| compound | symmetry | method | remark | E_mix (ref. Hf₃ZrO₈ and Ti₃ZrO₈, both I4̄2m) [meV per atom] |
|---|---|---|---|---|
| HfTi₂ZrO₈ | I4̄, no. 82 | r2SCAN | doubtful: the cell and its end members may not have kept one structure | -59.78 |